Calculated properties

formula  space group  system  method  remark  result
a-InGaZnO (In:Ga:Zn = 1:1:2)  -  Zn atom (bonded to 4 O; to 5 O without the defect; 3.49 Å from the defect) at interstitial H (charge +1; as a hydroxyl; nearest metals Zn at 2.2 Å, Zn at 2.5 Å, Zn at 2.5 Å, In at 2.7 Å and Zn at 3.1 Å)  HSE06 on r2SCAN geometries  such values missed their lab check; a learned potential made the glass  ⁶⁷Zn quadrupolar coupling constant C_Q -25.1 MHz
amorphous SiO2 with 4.1 OH per nm²  -  reaction O-H* + Ru(EtCp)2 → O-Ru(EtCp)* + EtCpH (Ru(EtCp)2 = bis(ethylcyclopentadienyl)ruthenium) at a full inhibitor layer of trimethoxy(phenyl)silane (bound by SiPh(OMe)3 + H* → SiC8H11O2* + CH4O; 2.1 per nm²), 1.45 nm² cell, gas at 10 Pa  transition-state theory on HSE06-D3(BJ)//r2SCAN+rVV10  not checked against measurements; one patch of a glass that a learned potential made; the slab has a lower form; with estimated vibrations  log10 of the net rate per site in s⁻¹ at 150 °C, for this reaction in the absence of competing ones -33.6; log10 of the net rate per site in s⁻¹ at 250 °C, for this reaction in the absence of competing ones -27.8; log10 of the net rate per site in s⁻¹ at 350 °C, for this reaction in the absence of competing ones -23.8
pristine molybdenum (110) substrate  -  C atom (bonded to 2 H and 2 C) of intact adsorbed EtCOOH, adsorbed at a surface density of 0.89 × 10¹⁴ per cm²  PBEsol ΔSCF on r2SCAN+rVV10 geometries  not checked against measurements  core-level C 1s binding-energy shift (relative to C bonded to 2 H and 2 C in gaseous EtCOOH, after adding the adsorbate-free surface's work function) -1.47 eV
substitutional N at the O site in a-InGaZnO with In:Ga:Zn = 2:1:1  -  O site whose first coordination shell was Ga, Ga, Zn and In at 1.86, 1.88, 2.10 and 2.14 Å, respectively  HSE06  a learned potential made the glass; not checked against measurements, and a related check on crystals missed; a single hole may be bound too weakly; one site in one model  effective correlation energy U_eff -1.06 eV
gaseous SnH3(SiH3)⁻  -  doublet, anion of: trihydrido(silyl)tin  ωB97X-D3(BJ)  the ion is at best metastable  zero point energy (ZPE) 1.094 eV; lowest harmonic vibrational frequency 140 cm^-1; highest harmonic vibrational frequency 2102 cm^-1
monoclinic hafnium dioxide  -  Bᵢ center, charge -2, spin 1/2, about C1 symmetry, nucleus: Hf with 7 O at 2.03 to 2.29 Å and 1 B at 2.55 Å, 2.55 Å from the atom with the most spin  HSE06  hardly checked against measurements for such a metal; this charge is never the stable one; the orbital term is left out, and may be large; the isotropic part lacks core polarization  isotropic hyperfine coupling constant of ¹⁷⁷Hf -4.98 MHz; dipolar ¹⁷⁷Hf hyperfine coupling constant T (A∥ = a_iso + 2T) 4.12 MHz
pristine copper (111) substrate  -  C atom (in C5O5W; bonded to O and W; one of 3 alike) of reacted W(CO)6 (split into C5O5W (on Cu) and CO (on Cu)), adsorbed at a surface density of 1.14 × 10¹⁴ per cm²  r2SCAN ΔSCF on r2SCAN+rVV10 geometries  its lab check passed, but had no case like this; other products may be lower  Fermi-referenced C 1s XPS binding energy calibrated to a single measured peak 286.02 eV
polar orthorhombic (Pca21) HfO2 with Gd on 12.5% of the cation sites and Ta on 12.5% of the cation sites  -  stress-free, one quasi-random Hf24Gd4Ta4O64 cell, lowest unconstrained path found for polarization reversal in 32 formula units  r2SCAN+rVV10  not checked against measurements  polarization reversal barrier 32.3 meV per formula unit
gas-phase dissociative ionization e⁻ + PH2(NHMe) → PH(NHMe)⁺ + H + 2 e⁻  -  -  CCSD(T)//ωB97X-D3(BJ)  not checked against measurements  thermodynamic energy threshold E_thr at 0 K 10.11 eV
buckled-dimer p(2×2) phase of the clean (100) face of germanium  -  AsH3 adsorbed, 10 Pa gas pressure, 1.28 nm² cell  transition-state theory on HSE06-D3(BJ)//r2SCAN+rVV10  not checked against measurements  log10 of the fractional coverage of physisorbed or chemisorbed intact molecules in equilibrium with the gas at 250 °C, not counting reactions -2.6
O interstitial in amorphous InGaZnO₄ (cooling rate 3 K/ps)  -  site forming a peroxide in charge state 0, one O bonded to Ga (1.92 Å) and In (2.22 Å), the other to Ga (1.94 Å) and In (2.14 Å), Fermi level at the CBM, relative to ½O₂  DD-PBE0  a learned potential made the glass; not checked against measurements, and a related check on crystals missed; a single hole may be bound too weakly; one site in one model  ΔEf (charge -1) 0.12 eV
the L12 Al3Sc(111) / 4 atomic planes of W2N (fcc metal with ordered N in half of its octahedral holes)(001) / L12 Al3Sc(111) junction  -  listed from the bottom up, matched at 3:5:3 surface cells, strained by up to 3.1%, close-packed rows parallel, the two leads twinned  LAK + Landauer transport  the same calculation in r2SCAN missed its lab check on sharp joins of pure metals; an idealized interface  specific resistance 4.61 fΩ m²; mean electron reflectivity 71.4 %; Landauer conductance per unit area 0.1548 ×10¹⁵ S/m²
uncovered (110) surface of TiO₂ in the rutile structure  -  etch step *OH + *OH → *O + H2O(g) (H2O forming from OH and a neighbouring OH; once the site has reacted with 2 HBr), 1.15 nm² surface cell  r2SCAN+rVV10  not checked against measurements; sensitive to the slab's thickness; the initial surface may have a lower form  energy barrier 1.47 eV; activation energy of the reverse reaction, measured from the adsorbed products 0.95 eV
Al(111) surface carrying 14.5 adsorbed hydrogen atoms per nm², with no termination before adsorption  -  reaction H(g) → H(surface), 0.83 nm² surface cell  RPBE//r2SCAN+rVV10  r2SCAN+rVV10 missed its lab check; a rebuilt layer, which a real surface needn't reach  coverage-averaged reaction energy, 0 → this coverage -2.09 eV
AlEt3 adsorbed on β-Si3N4(0001) with 6.0 F and 6.0 NH per nm²  -  associative (non-dissociative) adsorption at 0.67 nm⁻²  r2SCAN+rVV10  at best metastable, as a reacted form is lower in r2SCAN+rVV10  adsorbate charge state from Bader charge analysis (net charge, electron gain negative) 0.06 e; adsorption-induced vacuum level shift 0.28 eV
gallium(III) nitride  P6₃mc, #186  ordered alloy with In on 1 of 6 Ga sites, wurtzite-type, uncharged Ga₅InN₆ cell in space group P31m, under pure shear stress along [-12-10] on (10-10), remaining stresses relaxed  RPBE  -  shear stress (true) at 1.4% applied shear strain 1.26 GPa; shear stress (true) at 3.5% applied shear strain 3.14 GPa; shear stress (true) at 7% applied shear strain 6.15 GPa; shear stress (true) at 10.5% applied shear strain 8.92 GPa; shear stress (true) at 14% applied shear strain 11.4 GPa; shear stress (true) at 17.5% applied shear strain 13.3 GPa